Simulation summary

We ran HSE06@PBE on the α-NaFeO2-type HfN2Sr (11-20) surface (film 9.9 angstroms in thickness) and found that its computed smallest valence-to-conduction band gap at the same k-point is 1.713 eV.
We ran PBE on a (110) thin film of AlTi (~8 Å slab cut parallel to {100} of the cubic parent structure, with Hg occupying the outermost Al sites) and found that its electron work function is 4.15 eV.
When the (11-20) surface of ScGaN2 [P3m1] (10.1 Å film) is calculated with HSE06, the computed band gap is 2.93 eV.
We ran WC on the (100) surface of WMoGe2Si2 [C2/m] (8.0 Å film) and found that its electron work function is 4.48 eV.
When Cl4Hf [P2/c, No. 13] is calculated with vdW-DF-C09 (remark: doubtful: it includes the strain energy of another functional's geometry), the ΔE_f is -2.10 eV/atom. Experimentally, Cl4Hf (P2/c) has a formation enthalpy of -237 kcal/mol (298 K).
We ran PET-OMat-S+D3(BJ) (machine-learned potential) on BiS2SbSe [R3m, No. 160] and found that its ΔE_f is -0.39 eV/atom.
When B8NbTi2Zr [Cmmm, No. 65] is calculated with r2SCAN, the ΔE_f is -1.00 eV/atom.
We ran LAK on AsNbSe8Tl6 [P-43m, No. 215] and found that its average electron effective mass is 0.45 m_0.
When chlorine replacing nitrogen (site 2 of 2) in δ-MoN [P6_3mc, No. 186] (1/16 substitution) is calculated with PBE, the energy of substitution is 3.59 eV.
We ran SevenNet-0 (machine-learned potential) on a neutral antimony antisite on the indium site (next to 3 P and 1 Sb) in AsIn5P2Sb2 [Cm, No. 8] (relative to the pure elements, supercell of 30 atoms) and found that its formation enthalpy is 0.79 eV.
We ran r2SCAN on the Hg5S3Te2 (11-20) surface [R3m, No. 160] (film 8.8 angstroms in thickness) and found that its VBM depth below vacuum is 5.45 eV.
When SSe2Zn3 [Imm2, No. 44] is calculated with HSE06@PBE, the computed band gap is 2.54 eV.